First-principles data

Eu$_{2}$Ta$_{2}$O$_{7}$ (space group No. 63) by PBE+U → ΔE$_{f}$ -3.48 eV/atom
Mg$_{2}$CuInS$_{4}$ (space group No. 121) by DFT-PBEsol → ΔE$_{f}$ -0.96 eV/atom
InSb$_{4}$Se$_{7}$ (space group No. 164) by MS2 (remark: doubtful: it includes the strain energy of another functional's geometry) → ΔE$_{f}$ -0.25 eV/atom
CrVZrN$_{3}$ (space group No. 156) by SOGGA11 → ΔE$_{f}$ -1.07 eV/atom
BaSrPt$_{2}$O$_{6}$ (space group No. 156) by DFT-PBEsol → ΔE$_{f}$ -1.56 eV/atom
Cd$_{2}$Si (space group No. 225) by DFT (r2SCAN) → ΔE$_{f}$ 0.21 eV/atom
Sr3SiN3 (space group R-3) by DFT-PBEsol → ΔE$_{f}$ -0.96 eV/atom
In4Al2PAs5 (space group P3m1) by DFT (LDA) (remark: doubtful: it includes the strain energy of another functional's geometry) → ΔE$_{f}$ -0.27 eV/atom
YCrPd$_{6}$ (space group No. 123) by DFT (r2SCAN) (remark: not the ground state) → ΔE$_{f}$ -0.49 eV/atom
Zn$_{4}$GeSb$_{3}$ (space group No. 221) by GAM → ΔE$_{f}$ 0.45 eV/atom
Y$_{2}$Au$_{5}$P$_{2}$ (space group No. 123) by PET-OMat-S (machine-learned potential) → ΔE$_{f}$ -0.50 eV/atom
TaCoNi2 (space group I4/mmm) by RPA@r2SCAN → ΔE$_{f}$ -0.23 eV/atom
WPt$_{6}$Ti$_{5}$ (space group No. 65) by DFT (r2SCAN) → ΔE$_{f}$ -0.86 eV/atom
Ta3Co3Al2 (space group R32) by hybrid DFT (HSE06) → ΔE$_{f}$ 0.07 eV/atom
BiInSe$_{2}$Te (space group No. 166) by r2SCAN+rVV10 (remark: doubtful: it includes the strain energy of another functional's geometry) → ΔE$_{f}$ -0.43 eV/atom
Bi$_{8}$TeSe$_{3}$S$_{2}$ (space group No. 6) by SevenNet-0 (machine-learned potential) (remark: doubtful: it includes the strain energy of another functional's geometry) → ΔE$_{f}$ -0.25 eV/atom
Nb$_{2}$V$_{2}$C$_{3}$ (space group No. 12) by DFT (LDA) (remark: doubtful: it includes the strain energy of another functional's geometry) → ΔE$_{f}$ -0.66 eV/atom
Co5Ge3 (space group Cmmm) by SevenNet-l3i5 (machine-learned potential) → ΔE$_{f}$ -0.17 eV/atom
La$_{2}$MgN$_{3}$ (space group No. 71) by DFT (r2SCAN) → ΔE$_{f}$ -1.02 eV/atom
CFN (space group No. 44) by r2SCAN+D3(BJ) → ΔE$_{f}$ -0.11 eV/atom
Nb3WFe2 (space group P4/mmm), spins ferromagnetic by vdW-DF-cx (remark: doubtful: it includes the strain energy of another functional's geometry) → ΔE$_{f}$ -0.01 eV/atom
Ti$_{2}$VAu (space group No. 40) by PET-OMat-S (machine-learned potential) → ΔE$_{f}$ -0.25 eV/atom
Li$_{2}$InScSSe$_{3}$ (space group No. 1) by DFT (r2SCAN) → ΔE$_{f}$ -1.38 eV/atom
MnNi6Ga (space group P-6m2) by r2SCAN+rVV10 → ΔE$_{f}$ -0.21 eV/atom